Simulation summary

compound & symmetry & system & theory & remark & result \\
\hline
gas-phase dipolar dissociation e⁻ + NH → N⁺ + H⁻ + e⁻ & - & - & CCSD(T)//ωB97X-D3(BJ) & not checked against measurements & thermochemical threshold energy at 0 K 17.11 eV \\
dissociation step *CHCC → *CH + *C2 on the (100) facet of CoSi terminated by both Co and Si & - & - & harmonic transition-state theory on optB88-vdW//rev-vdW-DF2 & the same calculation in rev-vdW-DF2 missed its lab check on barriers & log10 of the forward rate constant in s⁻¹ (200 °C) -3.8; log10 of the forward rate constant in s⁻¹ (300 °C) -0.8; log10 of the forward rate constant in s⁻¹ (400 °C) 1.3; log10 of the backward rate constant in s⁻¹ (300 °C, per site at unit coverages) 3.4 \\
RhCl(PF3)* → RhCl* + PF3* on CN-precovered Rh(111) (2.0 CN/nm²) & - & 1.01 nm² cell & harmonic transition-state theory on optB88-vdW//rev-vdW-DF2 & the same calculation in rev-vdW-DF2 missed its lab check on clean surfaces' barriers; the barrier may be too high, as the path starts above the reactants' lowest state & log10 of the forward rate constant in s⁻¹ (200 °C) 0.1; log10 of the forward rate constant in s⁻¹ (300 °C) 2.3; log10 of the forward rate constant in s⁻¹ (400 °C) 4.0; log10 of the backward rate constant in s⁻¹ (300 °C, per site at unit coverages) -1.5 \\
p(2×2) asymmetric-dimer model of clean Si(100) & - & one impact of a neutral 25 eV Ar atom, incident along the normal, aimed at a point 0.1 Å from the middle of the widest gap between the top atoms, on a line that passes 2.00 Å from Si 1.4 Å below the top and 0.10 Å from Si 2.7 Å below the top, slab at 0 K, depths below the host's highest atom, negative above it & r2SCAN molecular dynamics & one trajectory, not a mean & distance from the projectile to its nearest atom (at 36 fs) 1.60 Å; distance from the projectile to its nearest atom (at 50.5 fs) 2.37 Å; distance from the projectile to its nearest atom (at 214.5 fs) 2.90 Å; distance from the projectile to its nearest atom (at 382.5 fs) 2.93 Å; distance from the projectile to its nearest atom (at 547.5 fs) 3.03 Å; distance from the projectile to its nearest atom (at 682.5 fs) 4.18 Å \\
SiO2 on Si(001) under 1.5% biaxial tension & - & Si atom (bonded to 4 O at 1.62 to 1.63 Å; 5.8 Å into the amorphous SiO2 from the interface) in a stack & r2SCAN ΔSCF on HSE06 geometries & atoms' shifts narrowly missed their lab check; one small model of the interface; the frozen core made Si's shifts 12% too large in test molecules; includes this model's interface dipole & core-level Si 2p binding-energy shift (relative to the mean line inside the Si) 4.26 eV \\
amorphous In2O3 & - & O atom (bonded to 4 In; 3.99 Å from the defect) at an O vacancy holding one H (charge +1; as H on metal; the missing O was bonded to 3 In; nearest metals In at 2.2 Å, In at 2.2 Å, In at 2.3 Å, In at 3.8 Å and In at 3.8 Å) & r²SCAN & such values missed their lab check; a learned potential made the glass & quadrupole coupling C_Q of ¹⁷O 2.41 MHz; field-gradient asymmetry η 0.24 \\
bare TiN(100) & - & tetrakis(dimethylamido)hafnium adsorbed on a full inhibitor layer of pyridine (bound by pyridine → C5H4N* + ½ H2; 4.5 per nm²), 1.78 nm² cell & transition-state theory on optB88-vdW//r2SCAN+rVV10 & not checked against measurements; with estimated vibrations & log10 of the rate constant of molecular desorption in s⁻¹ (150 °C) 10.2; log10 of the rate constant of molecular desorption in s⁻¹ (250 °C) 11.9; log10 of the rate constant of molecular desorption in s⁻¹ (350 °C) 13.1 \\
amorphous InGaZnO4 of low density (4.75 g/cm³) & - & O atom (neighbours Ga at 1.81 Å (which has 4 O), Zn at 1.86 Å (3 O), In at 2.44 Å (4 O); 3.69 Å from the defect) at an O vacancy holding one H (charge -1; as H on metal; the missing O was bonded to 2 In and 1 Ga; nearest metals Ga at 1.7 Å, In at 2.6 Å, Ga at 3.2 Å, Zn at 3.3 Å and In at 3.5 Å) & r²SCAN & such values missed their lab check; a learned potential made the glass; it may ionize in a larger cell; metals trap two of the electrons, and in HSE06 such forms are almost never as stable as charge +1 & quadrupole coupling C_Q of ¹⁷O -6.56 MHz; field-gradient asymmetry η 0.45 \\
electron-attachment-induced fragmentation of vapor-phase As(O)H2 into AsH2⁻ and neutral O & - & - & r2SCAN-D4//ωB97X-D3(BJ) & not checked against measurements & thermochemical threshold energy at 0 K 2.32 eV \\
single Zr adatom on freestanding graphene with a trivacancy (V3) & - & where it lands & r2SCAN+rVV10 & this method missed its lab check & distance from the sheet's mid-plane 0.32 Å \\
wurtzite aluminium nitride & P63mc, #186 & diffusion of interstitial Zr, path: the lowest for long-range travel within one plane, charge +2 & r²SCAN & not checked against measurements & migration barrier 2.10 eV; migration volume (positive if pressure raises the barrier) -2.6 Å³; slope of the migration barrier with tensile biaxial strain in the (001) plane 43 meV/%; slope of the migration barrier with tensile strain under uniaxial stress along [100] (minimum over orientations) -12 meV/%; slope of the migration barrier with tensile strain under uniaxial stress along [100] (maximum over orientations) 50 meV/% \\
perovskite CaZrO3 & - & (001) film at -2% biaxial strain, space group P21/m, pseudocubic axes a ≤ b & GGA-PBEsol & not checked against measurements & lattice constant a 3.911 Å; lattice constant b 3.911 Å; lattice constant c 4.051 Å; volume per formula unit 61.93 Å³; mean bond angle at the anions that join octahedra 143.9 degrees; largest deviation of a cell angle from 90° 2.0 degrees \\
hydroxylated (-111) surface of monoclinic HfO2 with 2.3 terminal and 2.3 bridging OH groups per nm² & - & surface O atom (bonded to Hf, and to Mo of the adsorbate; accepting an H bond from O; level with the adsorbate-free surface's top heavy atom) beside the adsorbed product of the step O-H* + Mo(NtBu)2(NMe2)2 → O-Mo(NtBu)2(NMe2)* + HNMe2, coverage 0.76 per nm² & PBEsol ΔSCF on r2SCAN+rVV10 geometries & its lab check passed, but had no case like this; the product may have lower forms & core-level O 1s binding energy (from the vacuum level of the adsorbate-free surface, calibrated to one measured line) 535.28 eV; core-level O 1s binding-energy shift (relative to the substrate's own line) -0.07 eV \\
cubic diamond (carbon) & - & Ge_i defect, in the lowest form on its migration path & GGA-PBEsol & the same calculation in r2SCAN missed its lab check & lowest principal value of the elastic dipole (positive if it expands the crystal) (charge 0) 40.9 eV; middle principal value of the elastic dipole (positive if it expands the crystal) (charge 0) 46.9 eV; highest principal value of the elastic dipole (positive if it expands the crystal) (charge 0) 89.5 eV \\
one In atom on free-standing monolayer 1T-ZrS2 with one S vacancy in the upper face & - & - & HSE06+rVV10 on r2SCAN+rVV10 geometries & the same calculation in r2SCAN+rVV10 missed its lab check; the saddle is unconfirmed & energy relative to the free atom (at the transition state for passing through) 0.93 eV; energy relative to an adatom on the pristine sheet (at the transition state for passing through) 3.35 eV \\
iridium (Ir) & Fm-3m, #225 & in tension along [210], other stresses relaxed & GGA-PBEsol & the same calculation in r2SCAN missed its lab check; in r2SCAN an instability sets in before the peak & ideal tensile strength (first peak of the true stress) 33.9 GPa \\
BHN(C(CH3)(NCH3))(CH3) adsorbed on Ni(111) & - & - & rev-vdW-DF2 & this method missed its lab check & formation energy (against BH3(g), NH3(g), CH4(g) and H2(g)) 1.14 eV \\
amorphous oxide with a metal composition of In:Ga:Zn = 2:3:1 & - & Zn atom (neighbours O at 1.93, 1.96, 1.99 and 2.05 Å; nearest metal Ga at 2.98 Å), defect-free, quenched sample 2 & r2SCAN ΔSCF & not checked against measurements; a learned potential made the glass & core-level Zn 2p binding-energy shift (relative to its element's mean in the defect-free film) 0.15 eV \\
gaseous bis(pentamethylcyclopentadienyl)strontium (Sr(C5Me5)2) & - & C atom (bonded to 3 C and Sr; one of 10 alike), isolated molecule & r2SCAN ΔSCF on r2SCAN+rVV10 geometries & its lab check passed, but lacked some of these elements & core-level C 1s binding energy (from the vacuum level, calibrated to one measured line) 288.78 eV; core-level C 1s binding-energy shift (relative to C bonded to 4 H in gaseous CH4) -2.06 eV; initial-state part of the C 1s shift (relative to C bonded to 4 H in gaseous CH4) -0.12 eV; final-state (screening) part of the C 1s shift (relative to C bonded to 4 H in gaseous CH4) -1.94 eV \\
gas-phase reaction Y(iPr-fmd)3 + H2O → Y(OH)(iPr-fmd)2 + HiPr-fmd & - & iPr-fmd: N,N'-diisopropylformamidinato & ωB97M(2)//PBE0-D3(BJ) & not checked against measurements & reaction enthalpy at 298 K 46.5 kJ/mol \\
Σ3 (111)[1-10] symmetric tilt CSL boundary in CsCl-type IrAl with Ir substituted by Cl & - & one solute atom per 0.62 nm² & RPBE & not checked against measurements; the fracture surfaces are metastable & Rice-Wang change in the work of separation per solute atom (negative if embrittling) (solute at its most stable site on either fracture surface) -3.94 eV \\
clean (110) surface of molybdenum & - & surface Mo atom (bonded to H and 10 Mo, and to Si of the adsorbate; level with the adsorbate-free surface's top heavy atom) beside the adsorbed product of the step SiHMe3 → SiMe3* + H*, coverage 0.89 per nm² & r2SCAN on r2SCAN+rVV10 geometries & the product may have lower forms & Bader charge of Mo (ground state) 0.16 e; Bader charge of Mo (with the core hole, counting its charge) -0.31 e \\
amorphous SiO2 with 4.1 OH/nm² & - & reaction [C5H9O2]* + Ru(EtCp)2 → EtCp* + [C5H9O2]Ru(EtCp) (Ru(EtCp)2 = bis(ethylcyclopentadienyl)ruthenium) at a full inhibitor layer of pivalic acid (bound by tBuCOOH + OH* → C5H9O2* + H2O; 2.8 per nm²), less one molecule per cell,, 1.45 nm² cell, gas at 10 Pa & transition-state theory on HSE06-D3(BJ)//r2SCAN+rVV10 & not checked against measurements; from a constrained structure, not a true saddle; one patch of a glass that a learned potential made; the final products' energy is unknown; the slab has a lower form; with estimated vibrations & log10 of the net rate per site in s⁻¹, ignoring competing reactions (150 °C) -57.3; log10 of the net rate per site in s⁻¹, ignoring competing reactions (250 °C) -47.0; log10 of the net rate per site in s⁻¹, ignoring competing reactions (350 °C) -40.0 \\
B2 YMg & Pm-3m & r2SCAN structure & LAK & - & ballistic conductance per area (across the (001) plane) 0.578 ×10¹⁵ S/m²; ballistic conductance per area (across the (110) plane) 0.616 ×10¹⁵ S/m²; ballistic conductance per area (across the (111) plane) 0.589 ×10¹⁵ S/m² \\